Calculated properties

We ran HSE on the (11-20) surface plane of VMo2CrN4 (vanadium molybdenum chromium nitride) (space group P-6m2, #187) (t_film = 4.1 Å) (remark: doubtful) and found that its electronic density of states near the Fermi level (within about 0.2 eV) is 0.320 states/eV per atom.
We ran SG4 on the (101) surface plane of Li-Cu-Sn compound Li2CuSn2 (space group I41/amd, #141) (t_film = 8.6 Å) and found that its electronic density of states near the Fermi level (within about 0.2 eV) is 0.338 states/eV per atom.
When the Zr-Rh-Au compound Zr2RhAu6 (space group C2/m, #12) is calculated with r2SCAN+rVV10, the electronic density of states near the Fermi level (within about 0.2 eV) is 0.389 states/eV per atom.
We ran GGA-PBEsol on the (11-20) surface plane of AlTi4GeN2 (space group P-6m2, #187) (t_film = 6.0 Å) and found that its electronic density of states near the Fermi level (within about 0.2 eV) is 0.604 states/eV per atom.
When the (100) surface of LaHf2Ir2 (space group I4/mmm) (6.7 Å film) is calculated with r2SCAN+SOC, the electronic density of states near the Fermi level (within about 0.2 eV) is 0.905 states/eV per atom.
When the (010) surface plane of Mg-Pt-Pd compound Mg3PtPd (space group Cmcm, #63) (t_film = 15.9 Å) is calculated with optPBE-vdW, the electronic density of states near the Fermi level (within about 0.2 eV) is 0.371 states/eV per atom.
When the (001) surface plane of Co-Cu compound Co8Cu (space group I4/mmm, #139) (t_film = 5.2 Å) is calculated with HSE (remark: doubtful: the cells may be in different spin or electronic states, so their differences needn't come from the stated change), the electronic density of states near the Fermi level (within about 0.2 eV) is 0.177 states/eV per atom, the spin polarization near EF is 56.26 % and the largest atomic spin magnetic moment is 2.245 Bohr magnetons.
We ran WC on the (100) surface plane of Ca-Ga-Al compound CaGa2Al2 (space group P4/nmm, #129) (t_film = 6.4 Å) and found that its electronic density of states near the Fermi level (within about 0.2 eV) is 0.487 states/eV per atom.
When the Co-Ag-Cu compound CoAgCu2 (space group R3m, #160) is calculated with GGA-PBEsol, the electronic density of states near the Fermi level (within about 0.2 eV) is 0.709 states/eV per atom, the mean magnitude of the group velocity on the Fermi surface is 4.108 10⁵ m/s, the spin polarization near EF is -56.38 % and the largest atomic spin magnetic moment is 1.706 Bohr magnetons.
When SnSb3Te6 (space group Cm, #8) is calculated with HISS, the electronic density of states near the Fermi level (within about 0.2 eV) is 0.271 states/eV per atom.
When the (10-10) surface plane of Nb2ZrCN2 (space group P-3m1, #164) (t_film = 5.5 Å) is calculated with optB88-vdW, the electronic density of states near the Fermi level (within about 0.2 eV) is 0.567 states/eV per atom.
We ran GGA-PBEsol on Po (space group R-3m) and found that its electronic density of states near the Fermi level (within about 0.2 eV) is 0.572 states/eV per atom and its mean magnitude of the group velocity on the Fermi surface is 15.84 10⁵ m/s.
When the (110) surface plane of Co-Ni compound Co2Ni (space group I4/mmm, #139) (t_film = 6.9 Å) is calculated with r²SCAN, the electronic density of states near the Fermi level (within about 0.2 eV) is 0.918 states/eV per atom, the spin polarization near EF is -70.74 % and the largest atomic spin magnetic moment is 2.005 Bohr magnetons.
When a slab cut parallel to the (110) plane of V-Ru compound VRu (~8 Å thick, outermost Ru replaced by Mn) is calculated with GGA-PBEsol (remark: doubtful), the electronic density of states near the Fermi level (within about 0.2 eV) is 0.882 states/eV per atom, the spin polarization near EF is -17.54 % and the largest atomic spin magnetic moment is 0.993 Bohr magnetons.
When the (110) surface of Nb2VMo (space group Fm-3m) (4.5 Å film) is calculated with HSE, the electronic density of states near the Fermi level (within about 0.2 eV) is 1.272 states/eV per atom.
When the (101) surface plane of Ta-Pt compound TaPt4 (space group I4/m, #87) (t_film = 13.3 Å) is calculated with r2SCAN+SOC, the electronic density of states near the Fermi level (within about 0.2 eV) is 0.754 states/eV per atom.
We ran PBEsol+SOC on NaDySe2 (sodium dysprosium selenide) (space group R-3m, #166) and found that its electronic density of states near the Fermi level (within about 0.2 eV) is 1.433 states/eV per atom, its largest atomic spin magnetic moment is 4.651 Bohr magnetons and its largest single-atom μ_orb (magnitude) is 2.599 Bohr magnetons.
We ran HSE12s on HoCuAs2 (holmium copper arsenide) (space group P4/nmm, #129) and found that its electronic density of states near the Fermi level (within about 0.2 eV) is 0.176 states/eV per atom, its spin polarization near EF is 5.22 % and its largest atomic spin magnetic moment is 4.036 Bohr magnetons.
When the (10-10) surface plane of La-Rh-Zn compound La2Rh3Zn (space group P63/mmc, #194) (t_film = 4.8 Å) is calculated with HSE, the electronic density of states near the Fermi level (within about 0.2 eV) is 0.728 states/eV per atom.
We ran optB88-vdW on a sheet of 1T'-WTe2 (space group P21/m) (3 layers) and found that its electronic density of states near the Fermi level (within about 0.2 eV) is 0.183 states/eV per atom.
When a slab cut parallel to the (110) plane of Au4Si (gold silicide) (~8 Å thick, outermost Au replaced by Cd) is calculated with r²SCAN, the electronic density of states near the Fermi level (within about 0.2 eV) is 0.420 states/eV per atom.
When the (100) surface plane of La-Cu compound La3Cu (space group Pnma, #62) (t_film = 3.5 Å) is calculated with r²SCAN, the electronic density of states near the Fermi level (within about 0.2 eV) is 1.877 states/eV per atom.
When the (010) surface plane of Ca2MnBiO6 (calcium manganese bismuth oxide) (space group C2/m, #12) (t_film = 11.1 Å) is calculated with r2SCAN+rVV10 (remark: not the ground state), the electronic density of states near the Fermi level (within about 0.2 eV) is 0.128 states/eV per atom, the spin polarization near EF is 42.50 % and the largest atomic spin magnetic moment is 2.698 Bohr magnetons.
When the (11-20) surface of CaVB4 (space group P6/mmm) (7.6 Å film) is calculated with BEEF-vdW, the electronic density of states near the Fermi level (within about 0.2 eV) is 0.335 states/eV per atom.
When the (110) surface plane of HfTi2C3 (hafnium titanium carbide) (space group I4/mmm, #139) (t_film = 13.3 Å) is calculated with r²SCAN, the electronic density of states near the Fermi level (within about 0.2 eV) is 0.137 states/eV per atom.
We ran GGA-PBEsol on the Mg-Hf-Pd compound Mg3HfPd4 (space group P4/mmm, #123) and found that its electronic density of states near the Fermi level (within about 0.2 eV) is 0.510 states/eV per atom, its elastic stiffness c11 is 103.9 GPa, its elastic stiffness c12 is 113.4 GPa, its elastic stiffness c13 is 113.5 GPa, its elastic stiffness c33 is 106.4 GPa and its elastic stiffness c44 is 51.57 GPa.
When a (001) film of Ti2Co (about 10 Å thick ({100} on the underlying cubic axes), with Nb for the outermost Ti) is calculated with WC, the electronic density of states near the Fermi level (within about 0.2 eV) is 1.863 states/eV per atom and the largest atomic spin magnetic moment is 0.000 Bohr magnetons.
When the (101) surface of ZrTiPd (space group P4/mmm) (12.2 Å film) is calculated with DFT-LDA, the electronic density of states near the Fermi level (within about 0.2 eV) is 1.019 states/eV per atom.
When a 2D sheet of NbWTe4 (niobium tungsten telluride) (space group Cm, #8) (2L) is calculated with vdW-DF2, the electronic density of states near the Fermi level (within about 0.2 eV) is 0.580 states/eV per atom.
When the (11-20) surface plane of TaFeGe (tantalum iron germanide) (space group P63mc, #186) (t_film = 8.1 Å) is calculated with HSEsol, the electronic density of states near the Fermi level (within about 0.2 eV) is 0.307 states/eV per atom, the spin polarization near EF is -37.37 % and the largest atomic spin magnetic moment is 3.210 Bohr magnetons.
When the (110) surface of MgY2Sc (space group P4mm) (14.9 Å film) is calculated with HSE, the electronic density of states near the Fermi level (within about 0.2 eV) is 1.108 states/eV per atom.
We ran r²SCAN on a slab cut parallel to the (100) plane of CaCuP2 (calcium copper phosphide) (film thickness ~10 Å, plane indexed on the ordered lattice, La replacing the outermost Ca atoms) and found that its electronic density of states near the Fermi level (within about 0.2 eV) is 0.363 states/eV per atom, its spin polarization near EF is 14.98 % and its largest atomic spin magnetic moment is 0.065 Bohr magnetons.